Simulation summary

Crystal  Symmetry  Method  Mean electron mass [m_e]
cubic Cs2NaIrO6  No. 225  TASK  1.30